Simulation summary

a collision-limit estimate on ωB97M-V//PBE0-D3(BJ) with Lindemann falloff predicts that the gas-phase reaction MoOF4 → MoF4 + O (remark: not checked against measurements; unsure, as CCSD(T) disagrees) has an upper bound on the rate constant as log10(k/s⁻¹), 300 °C, 100 Pa N₂ of -31.2.

a collision-limit estimate on PBE0-D3(BJ) with Lindemann falloff predicts that the gas-phase reaction SiBr2I2 → SiBr2I + I (remark: not checked against measurements) has an upper bound on the rate constant as log10(k/s⁻¹), 300 °C, 100 Pa N₂ of -9.3.

a collision-limit estimate on PBE0-D3(BJ) with Lindemann falloff gives the gas-phase reaction WO2F2 → WO2F + F (remark: not checked against measurements) an upper bound on the rate constant as log10(k/s⁻¹), 300 °C, 100 Pa N₂ of -35.1.

a collision-limit estimate on ωB97M(2)//PBE0-D3(BJ) with Lindemann falloff gives the gas-phase reaction AlFI2 → AlI2 + F (remark: not checked against measurements) an upper bound on the rate constant as log10(k/s⁻¹), 300 °C, 100 Pa N₂ of -42.0.

a collision-limit estimate on ωB97M(2)//PBE0-D3(BJ) with Lindemann falloff predicts that the gas-phase reaction AlHBr2 → AlBr2 + H (remark: not checked against measurements) has an upper bound on the rate constant as log10(k/s⁻¹), 300 °C, 100 Pa N₂ of -18.5.

a collision-limit estimate on CCSD(T)//PBE0-D3(BJ) with Lindemann falloff gives the gas-phase reaction cyclo[CH2CHCHCH2CHCHCHCH] → cyclo[CH2CHCHCHCHCHCHCH] + H (remark: not checked against measurements) an upper bound on the rate constant as log10(k/s⁻¹), 300 °C, 100 Pa N₂ of -11.9.

a collision-limit estimate on r2SCAN-D4//PBE0-D3(BJ) with Lindemann falloff gives the gas-phase reaction Al(CH3CH(CH2)CH3)2(CH3) → Al(CH3CH(CH2)CH3)2 + CH3 (remark: not checked against measurements) an upper bound on the rate constant as log10(k/s⁻¹), 300 °C, 100 Pa N₂ of -11.4.

a collision-limit estimate on CCSD(T)//PBE0-D3(BJ) with Lindemann falloff gives the gas-phase reaction WO2Br2 → WOBr2 + O (remark: not checked against measurements; a ground state's spin is unsure) an upper bound on the rate constant as log10(k/s⁻¹), 300 °C, 100 Pa N₂ of -43.9.

a collision-limit estimate on PBE0-D3(BJ) with Lindemann falloff gives the gas-phase reaction BH2Br → BHBr + H (remark: not checked against measurements) an upper bound on the rate constant as log10(k/s⁻¹), 300 °C, 100 Pa N₂ of -26.1.

a collision-limit estimate on ωB97M-V//PBE0-D3(BJ) with Lindemann falloff gives the gas-phase reaction Co(iPr-dad)2 → Co(CH3CH(CH3)NCHCHNCHCH3)(iPr-dad) + CH3 (iPr-dad: 1,4-diisopropyl-1,4-diazabutadiene) (remark: not checked against measurements; spin-contaminated) an upper bound on the rate constant as log10(k/s⁻¹), 300 °C, 100 Pa N₂ of -0.4.

transition-state theory on ωB97M-V with Lindemann falloff gives the gas-phase reaction Ru(CH2CHCH2)2(cod) → RuH(CH2CHCH2)(cod) + CH2CCH2 (cod: 1,5-cyclooctadiene) (remark: this method missed its lab check on main-group rates; the saddle lies below the separated products; a bond opens before this saddle, over an unknown barrier) an upper bound on the rate constant as log10(k/s⁻¹), 300 °C, 100 Pa N₂ of 0.1.

a collision-limit estimate on ωB97M-V//PBE0-D3(BJ) with Lindemann falloff predicts that the gas-phase reaction Al(hfac)Cl2 → AlCl2 + hfac (hfac: hexafluoroacetylacetonate) (remark: not checked against measurements) has an upper bound on the rate constant as log10(k/s⁻¹), 300 °C, 100 Pa N₂ of -31.3.

a collision-limit estimate on ωB97M(2)//PBE0-D3(BJ) with Lindemann falloff gives the gas-phase reaction CH3CH(CH3)CH(CH3)CH3 → CH3CH(CH3)CHCH3 + CH3 (remark: not checked against measurements) an upper bound on the rate constant as log10(k/s⁻¹), 300 °C, 100 Pa N₂ of -13.6.

transition-state theory on ωB97M-V//PBE0-D3(BJ) with Lindemann falloff gives the gas-phase reaction Al(acac)Cl2 → Al(CH3)Cl2 + CH3C(O)CHCO (acac: acetylacetonate) (remark: this method missed its lab check on main-group rates; the saddle lies below the separated products; a bond opens before this saddle, over an unknown barrier) an upper bound on the rate constant as log10(k/s⁻¹), 300 °C, 100 Pa N₂ of -12.3.

transition-state theory on ωB97M-V//PBE0-D3(BJ) with Lindemann falloff gives the gas-phase reaction SiH3N(C(CH3)(NCH3))(CH3) → HMe-amd + SiH2 (HMe-amd: N,N'-dimethylacetamidine) (remark: this method missed its lab check on main-group rates; the saddle lies below the separated products) an upper bound on the rate constant as log10(k/s⁻¹), 300 °C, 100 Pa N₂ of -6.2.

a collision-limit estimate on ωB97M-V//PBE0-D3(BJ) with Lindemann falloff predicts that the gas-phase reaction SiH3Cl → SiH3 + Cl (remark: not checked against measurements) has an upper bound on the rate constant as log10(k/s⁻¹), 300 °C, 100 Pa N₂ of -27.2.

a collision-limit estimate on r2SCAN-D4//PBE0-D3(BJ) with Lindemann falloff predicts that the gas-phase reaction Al(Me-amd)I2 → Al(CH3NC(CH3)NCH2)I2 + H (Me-amd: N,N'-dimethylacetamidinate) (remark: not checked against measurements) has an upper bound on the rate constant as log10(k/s⁻¹), 300 °C, 100 Pa N₂ of -15.3.

a collision-limit estimate on ωB97M-V//PBE0-D3(BJ) with Lindemann falloff gives the gas-phase reaction SiBr3I → SiBr3 + I (remark: not checked against measurements) an upper bound on the rate constant as log10(k/s⁻¹), 300 °C, 100 Pa N₂ of -9.9.

a collision-limit estimate on PBE0-D3(BJ) with Lindemann falloff predicts that the gas-phase reaction Al(C2H5)2(EtCp) → Al(C2H5)(EtCp) + C2H5 (remark: not checked against measurements) has an upper bound on the rate constant as log10(k/s⁻¹), 300 °C, 100 Pa N₂ of -5.6.

a collision-limit estimate on ωB97M(2)//PBE0-D3(BJ) with Lindemann falloff predicts that the gas-phase reaction Ir(EtCp)(chd) → Ir(EtCp) + chd (chd: 1,3-cyclohexadiene) (remark: not checked against measurements; the products need a change of spin) has an upper bound on the rate constant as log10(k/s⁻¹), 300 °C, 100 Pa N₂ of -23.6.

a collision-limit estimate on ωB97M(2)//PBE0-D3(BJ) with Lindemann falloff predicts that the gas-phase reaction Ru(chd)(CO)3 → Ru(CO)3 + chd (chd: 1,3-cyclohexadiene) (remark: not checked against measurements) has an upper bound on the rate constant as log10(k/s⁻¹), 300 °C, 100 Pa N₂ of -7.1.

a collision-limit estimate on ωB97M(2)//PBE0-D3(BJ) with Lindemann falloff predicts that the gas-phase reaction Al(CH3CH(CH2)CH3)2Cp → Al(CH3CH(CH2)CH3)2 + Cp (remark: not checked against measurements) has an upper bound on the rate constant as log10(k/s⁻¹), 300 °C, 100 Pa N₂ of -11.3.

a collision-limit estimate on r2SCAN-D4//PBE0-D3(BJ) with Lindemann falloff predicts that the gas-phase reaction Al(CH3)2F → Al(CH3)2 + F (remark: not checked against measurements) has an upper bound on the rate constant as log10(k/s⁻¹), 300 °C, 100 Pa N₂ of -43.1.

a collision-limit estimate on ωB97M-V//PBE0-D3(BJ) with Lindemann falloff predicts that the gas-phase reaction Al(C2H5)2(hfac) → Al(C2H5)(hfac) + C2H5 (hfac: hexafluoroacetylacetonate) (remark: not checked against measurements) has an upper bound on the rate constant as log10(k/s⁻¹), 300 °C, 100 Pa N₂ of -1.4.